Computed values

At the harmonic transition-state theory on r²SCAN+rVV10//rev-vdW-DF2 level, dissociation of adsorbed SiF2I2 into SiFI2* and F* on Si-terminated C54 TiSi2(111) (remark: the same calculation in rev-vdW-DF2 missed its lab check on barriers; a lower path, on which other bonds change too, may exist; only an estimate, as no saddle converged) shows a log10 kf(200 °C) in s⁻¹ of 3.0, a log10 kf(300 °C) in s⁻¹ of 4.8, a log10 kf(400 °C) in s⁻¹ of 6.1, a common logarithm of the rate constant of the back reaction in s⁻¹ per site, at 300 °C and unit coverages of 0.5 and a common logarithm of the reaction probability per molecule striking the surface from the gas at 300 °C of -8.5.
According to harmonic transition-state theory on RPBE//rev-vdW-DF2, MoF4* → MoF3* + F* on the Si-terminated tetragonal MoSi2(112) surface (remark: the saddle is mainly another motion than the bond's breaking) has a log10 kf(200 °C) in s⁻¹ of 9.8, a log10 kf(300 °C) in s⁻¹ of 10.3, a log10 kf(400 °C) in s⁻¹ of 10.6 and a common logarithm of the rate constant of the back reaction in s⁻¹ per site, at 300 °C and unit coverages of 2.0.
According to harmonic transition-state theory on optB88-vdW//rev-vdW-DF2, TiHNF_ad → TiHF_ad + N_ad on TiN(100) (mixed N and Ti termination) (remark: the same calculation in rev-vdW-DF2 missed its lab check on barriers) has a log10 kf(200 °C) in s⁻¹ of -19.2, a log10 kf(300 °C) in s⁻¹ of -13.6, a log10 kf(400 °C) in s⁻¹ of -9.6 and a common logarithm of the rate constant of the back reaction in s⁻¹ per site, at 300 °C and unit coverages of 11.3.
According to harmonic transition-state theory on r²SCAN+rVV10//rev-vdW-DF2, the elementary step CH3N(C)CH2* + * → CH3N(C)CH* + H* on Ru(0001) (remark: the same calculation in rev-vdW-DF2 missed its lab check on barriers) has a log10 kf(200 °C) in s⁻¹ of 8.6, a log10 kf(300 °C) in s⁻¹ of 9.5, a log10 kf(400 °C) in s⁻¹ of 10.1 and a common logarithm of the rate constant of the back reaction in s⁻¹ per site, at 300 °C and unit coverages of 7.1.
According to harmonic transition-state theory on optB88-vdW//rev-vdW-DF2, the elementary step CHNH* + * → CNH* + H* on Mo(321) (remark: the same calculation in rev-vdW-DF2 missed its lab check on barriers) has a log10 kf(200 °C) in s⁻¹ of 8.4, a log10 kf(300 °C) in s⁻¹ of 9.3, a log10 kf(400 °C) in s⁻¹ of 9.9 and a common logarithm of the rate constant of the back reaction in s⁻¹ per site, at 300 °C and unit coverages of 4.5.
According to harmonic transition-state theory on rev-vdW-DF2, *Ti(CH3)Cl2 → *TiCl2 + *CH3 on the Al-terminated (110) facet of Al3Ti (remark: this method missed its lab check on barriers) has a log10 kf(200 °C) in s⁻¹ of 8.1, a log10 kf(300 °C) in s⁻¹ of 9.1, a log10 kf(400 °C) in s⁻¹ of 9.8 and a common logarithm of the rate constant of the back reaction in s⁻¹ per site, at 300 °C and unit coverages of 9.8.
At the harmonic transition-state theory on rev-vdW-DF2 level, the reaction Ta(C2H5)Br4* + H* → TaBr4* + C2H6* on Al-terminated Al3Ta(110) (remark: this method missed its lab check on barriers; a lower minimum lies just before the saddle) shows a log10 of the forward reaction rate per site in s⁻¹ at unit coverages and 200 °C of 10.1, a log10 of the forward reaction rate per site in s⁻¹ at unit coverages and 300 °C of 10.6 and a log10 of the forward reaction rate per site in s⁻¹ at unit coverages and 400 °C of 11.0.
At the harmonic transition-state theory on rev-vdW-DF2 level, *CHC(CF3)O + *O → *CC(CF3)O + *OH on Ir(111) (remark: this method missed its lab check on barriers) shows a log10 of the forward reaction rate per site in s⁻¹ at unit coverages and 200 °C of -1.2, a log10 of the forward reaction rate per site in s⁻¹ at unit coverages and 300 °C of 1.3, a log10 of the forward reaction rate per site in s⁻¹ at unit coverages and 400 °C of 3.1 and a common logarithm of the rate constant of the back reaction in s⁻¹ per site, at 300 °C and unit coverages of 4.0.